Simulation summary

compound, space group, theory, result
MgMnGe, Pnma, r2SCAN+SOC, "orbital moments (spins along c, Mn) 0.015 μB; orbital moments (spins along a, Mn) 0.015 μB"
cadmium manganese selenide Cd3MnSe4, P-43m, r2SCAN+SOC, "orbital moments (spins along c, Mn) 0.011 μB; orbital moments (spins along a, Mn) 0.011 μB"
magnesium manganese nitride Mg4MnN4, P-1, r2SCAN+SOC, "orbital moments (spins along [1 −0.35 0.02], Mn) -0.021 μB; orbital moments (spins along [0.05 1 −0.80], Mn) -0.014 μB"
hexagonal iron germanide, P6/mmm, r2SCAN+SOC, "orbital moments (spins along c, Fe) 0.048 μB; orbital moments (spins along a, Fe) 0.051 μB"
MgFeAl9, P63/mmc, r2SCAN+SOC, "orbital moments (spins along c, Fe) 0.026 μB; orbital moments (spins along a, Fe) 0.022 μB"
Hf-Co-Ir compound Hf4Co3Ir, R-3m, r2SCAN+SOC, "orbital moments (spins along c, Ir) 0.039 μB; orbital moments (spins along a, Ir) 0.037 μB"
Fe2Pd3Pt2, C2/m, r2SCAN+SOC, "orbital moments (spins along b, Fe) 0.071 μB; orbital moments (spins along b, Pt) 0.125 μB; orbital moments (spins along [0.44 0 1], Fe) 0.062 μB; orbital moments (spins along [0.44 0 1], Pt) 0.115 μB"
Cr-Fe-Ni compound CrFe5Ni6, C2/m, r2SCAN+SOC, "orbital moments (spins along [302], Cr) -0.002 μB; orbital moments (spins along b, Cr) -0.003 μB"
cobalt chromium selenide CoCrSe2, Pmm2, r2SCAN+SOC, "orbital moments (spins along a, Cr) 0.004 μB; orbital moments (spins along b, Cr) 0.003 μB"
Ti-Fe-Rh compound Ti2FeRh, P4/mmm, r2SCAN+SOC, "orbital moments (spins along c, Fe) 0.026 μB; orbital moments (spins along a, Ti) -0.011 μB; orbital moments (spins along a, Fe) 0.025 μB; orbital moments (spins along a, Rh) 0.012 μB"
NiPdCuAu, I-4m2, r2SCAN+SOC, "orbital moments (spins along [0.18 0 1], Ni) 0.069 μB; orbital moments (spins along [0.18 0 1], Pd) 0.011 μB; orbital moments (spins along [0.18 0 1], Au) 0.016 μB"
thallium yttrium chromium chloride TlYCrCl6, C2, r2SCAN+SOC, "orbital moments (spins along b, Cr) -0.009 μB"
Mn-Ni-Ga compound MnNiGa2, P4/mmm, r2SCAN+SOC, "orbital moments (spins along c, Mn) 0.009 μB; orbital moments (spins along a, Mn) 0.019 μB"
FeRh2, I41/amd, r2SCAN+SOC, "orbital moments (spins along c, Fe) 0.062 μB; orbital moments (spins along a, Fe) 0.063 μB"
chromium monoboride, Pnma, r2SCAN+SOC, "orbital moments (spins along [−0.61 1 0], Cr) -0.010 μB"
PbBiCu4FeS6, Pmc21, r2SCAN+SOC, "orbital moments (spins along c, Fe) 0.039 μB; orbital moments (spins along b, Fe) 0.039 μB"